First-principles data

Formula & Functional & d$_{min}$(adatom–Ir) at the lowest-energy adsorption site [angstrom] & z$_{ad}$ − z$_{top}$(clean) at the lowest-energy site [angstrom] & Bader charge at the preferred adsorption site [e] & Absolute Hirshfeld spin moment of the adatom at its most stable site [μ_B] & hcp versus fcc hollow energy difference, hcp minus fcc [eV] \\
\hline
a single Ir adatom on Ir(111) & r2SCAN+rVV10 & 2.44 & 1.83 & -0.06 & 0.94 & -0.077 \\